DFT results

At the DFT (r2SCAN) level, tetragonal Cu5Zn4In (space group P4/mmm) (uniaxial strain ε = +1.6% along [110]) (remark: doubtful) shows an energy relative to the unstrained cell of 1.259 meV/atom.
At the DD-RSH-CAM level, monoclinic C3H4I2O2 (space group P21/c) (at 1.5 gigapascals) shows a computed smallest direct gap of 5.151 eV.
According to DFT-LDA, tetragonal CoNi2In3 (space group P4/mmm) (remark: doubtful: it includes the strain energy of another functional's geometry) has an energy of formation of -0.1 eV per atom.
At the DFT-LDA level, tetragonal TiRhCoTl (space group I-4m2) shows a net moment of 0.0 μB per atom.
At the GFN1-xTB (tight binding) level, 4H-silicon shows a bulk modulus of 84 GPa. When Si (cubic diamond, Fd-3m) is measured, the bulk modulus is 98 GPa (298 K).
At the DFT (PBEsol) level, trigonal Ca3Mg2Cu2As4 (space group P-3m1) shows an energy of formation of -0.9 eV per atom.
According to DFT (r2SCAN), rhombohedral Ag3NbSeTe3 (space group R3m) has a mean electron mass of 1.09 electron masses.
At the DFT-LDA level, NpIr2 (space group Fd-3m) shows an energy of formation of -0.2 eV per atom.
According to DFT (PBEsol), monoclinic Si2GeC3 (space group Cm) (+1.6% (100) biaxial strain) has a hole mass (harmonic mean over directions) of 0.682 m_e, an energy relative to the unstrained cell of 8.713 meV/atom and a mean in-plane stress, positive in tension of 8.381 GPa.
At the hybrid DFT (HSE06) level, trigonal Ga3Al3P4As2 (space group P3m1) shows a computed band gap of 2.1 eV.
According to DFT-LDA, rhombohedral NaRhSe2 (space group R-3m) has a hole mass (harmonic mean over directions) of 1.497 m_e.
At the DFT (r2SCAN) level, rhombohedral SnZnGe2O6 (space group R3) (R3 atomic arrangement with 29% mixed pairs) shows a density of 6.401 g/cm³, a mean distance to the nearest neighbour of 1.936 Å, a lattice constant a of 5.279 Å and a lattice constant c of 27.43 Å.
At the HSE06+D3(BJ) level, orthorhombic C2N2Se3 (space group Pnma) shows a computed band gap of 2.9 eV.
At the DFT (r2SCAN) level, NbMoTe4 (space group P-3m1) (+2% biaxial strain in the (0001) plane) shows a density of states within about 0.4 eV of the Fermi level of 0.429 states/eV per atom.
At the hybrid DFT (HSE06) level, rhombohedral ordered Ge0.5Sn0.5S0.5Te0.5 (space group R3m) shows a volume of 26 Å³ per atom.
According to DFT (PBEsol), PuAl2 (space group P6/mmm) (remark: not the ground state) has a bulk modulus of 68 GPa.
At the optB88-vdW level, alpha-hafnium (remark: without LO-TO splitting) shows a top optical phonon of 110 cm⁻¹.
According to AM05, AlPb2NbO6 (space group Amm2) (remark: doubtful) has a mean electron mass of 1.15 electron masses.
According to HSE12, monoclinic Lu3ScGe4 (space group Cm) (+1% (010) biaxial strain) has a computed band gap of 0.0 eV.
According to r2SCAN+D3(BJ)-ATM, triclinic C10H6Se2 (space group P-1) has a hole mass (harmonic mean over directions) of 2.205 m_e.
According to SevenNet-l3i5 (machine-learned potential), trigonal ordered Sn0.5625Si0.4375 (space group P3m1) has a lowest optical phonon at the zone centre (negative if imaginary) of 17.55 cm⁻¹.
According to DFT-LDA, tetragonal CClN (space group I4mm) (remark: doubtful) has a hole mass (harmonic mean over directions) of 1.415 m_e.
According to LDA (VWN), tetragonal Ti4CuAl (space group P4/mmm) has a density of states within about 0.2 eV of the Fermi level of 0.914 states/eV per atom.
According to EAM (force field), PtPd3Ni4 (space group I4/mmm) has a shear modulus (Hill average) of 53.13 GPa, a Young's modulus (Hill average) of 144.3 GPa, an elastic constant C11 of 214.5 GPa, an elastic constant C12 of 141.3 GPa, an elastic constant C13 of 154.1 GPa and an elastic constant C33 of 201.6 GPa.
According to DFT (r2SCAN), monoclinic Y2CoMnCSi2 (space group Cm) (uniaxial strain ε = -2% along [001]) has a lattice constant a of 10.56 Å, a lattice constant b of 3.941 Å, a lattice constant c of 6.616 Å, a density of 5.587 g/cm³, a mean distance to the nearest neighbour of 2.142 Å and a shortest distance from Co to its first shell of neighbours of 1.826 Å.
At the GFN1-xTB (tight binding) level, trigonal ordered Sn0.375Ge0.25Si0.375 (space group P3m1) (remark: without LO-TO splitting) shows a top optical phonon of 365 cm⁻¹.
According to HSE06+D3, C4H5ClN2O4 (space group P21/c) (at 4.5 GPa) has a computed smallest direct gap of 4.859 eV.
At the DFT (PBEsol) level, orthorhombic CaGa (space group Pnma) shows a bulk modulus of 41 GPa.
At the revM11 level, Mg2ZnHgTe4 (space group Aem2) shows a computed band gap of 6.2 eV.
At the DFT (r2SCAN) level, Ba2Ag2Zn4GaPb (space group C2) (-1.6% uniaxial strain along [010]) shows a lattice constant a of 6.783 Å, a lattice constant b of 10.37 Å, a lattice constant c of 6.787 Å, a density of 7.157 g/cm³, a mean distance to the nearest neighbour of 2.796 Å and a shortest distance from Ga to its first shell of neighbours of 2.499 Å.
At the SCAN level, tetragonal ordered Ba0.5Sr0.5Te (space group P4/mmm) shows a volume of 41 Å³ per atom.
At the MVS level, orthorhombic ZrTaMo4 (space group Cmmm) (+2.4% [010]/[001] shear strain) shows a computed band gap of 0.0 eV.